Compound  System  Method  Remark  ⁹¹Zr anisotropic hyperfine coupling constant b (A∥ = a + 2b) [MHz]
monoclinic zirconia  (N_{O}–Al_{Zr}) defect complex, charge +3, spin 1/2, on the O site with 3 Zr at a mean 2.09 Å, about C1 symmetry, nucleus: Zr with 7 O at 2.03 to 2.40 Å, 3.38 Å from the atom with the most spin  DFT-HSE06  the isotropic part lacks core polarization  -1.08